First-principles data

Ca<sub>2</sub>BC<sub>2</sub>N<sub>2</sub>(CN) (No. 1); r2SCAN+rVV10; formation energy -0.38 eV per atom
AuUTe<sub>2</sub> (No. 156); GGA-PBE; formation energy -0.35 eV per atom
Te<sub>3</sub>S<sub>9</sub> (No. 146); r2SCAN+rVV10; formation energy 0.07 eV per atom
Mg2Ir5ZnB2 (#127); GGA-PBE; formation energy -0.44 eV per atom
LiMnGe2O6 (C2/c); r2SCAN+U; formation energy -2.01 eV per atom
α-sodium vanadium trioxide; r2SCAN+U; formation energy -2.39 eV per atom; vs expt.: formation enthalpy = -1147 kJ/mol (monoclinic, 298 K)
Sc<sub>3</sub>Si (No. 63); GGA-PBE; formation energy -0.45 eV per atom
Mn<sub>6</sub>CuSb<sub>6</sub> (No. 189); r²SCAN; formation energy -0.17 eV per atom
La<sub>2</sub>ZrTe<sub>6</sub> (No. 189); GGA-PBE; formation energy -1.11 eV per atom
Ta<sub>3</sub>ReB<sub>4</sub> (No. 25); GGA-PBE; formation energy -0.64 eV per atom
TiNbMo (No. 42); GGA-PBE; formation energy -0.03 eV per atom
farringtonite magnesium orthophosphate (No. 14); r2SCAN+rVV10; formation energy -2.89 eV per atom; vs expt.: formation enthalpy = -3780.7 kJ/mol (farringtonite, 298 K)
CdInAsS (No. 160); r²SCAN; formation energy -0.58 eV per atom
Ba<sub>3</sub>Sb (No. 221); GGA-PBE; formation energy -0.51 eV per atom
LiCrSe<sub>2</sub> (No. 166); r²SCAN; formation energy -1.10 eV per atom
Cs<sub>4</sub>AgCl<sub>3</sub> (No. 221); r2SCAN+rVV10; formation energy -1.65 eV per atom
KMoCl<sub>4</sub> (No. 36); r2SCAN+U+rVV10; formation energy -1.57 eV per atom
Fr<sub>2</sub>SnAs<sub>2</sub> (No. 72); r²SCAN; formation energy -0.53 eV per atom
Ba<sub>2</sub>Fe<sub>4</sub>Cr<sub>2</sub>O<sub>11</sub> (No. 5); r2SCAN+U; formation energy -2.22 eV per atom
BiHgO2I (Pnma); r2SCAN+rVV10; formation energy -0.85 eV per atom
NiH (Fm-3m); r²SCAN; formation energy -0.01 eV per atom; vs expt.: formation enthalpy = -4.4 kJ/mol, or -0.0228 eV/atom
PdRe2O8 (C2/m); r2SCAN+rVV10; formation energy -1.43 eV per atom
BeV<sub>2</sub>O<sub>6</sub> (No. 139); GGA-PBEsol; formation energy -2.44 eV per atom
Ca<sub>2</sub>RhOsO<sub>6</sub> (No. 14); r²SCAN; formation energy -2.02 eV per atom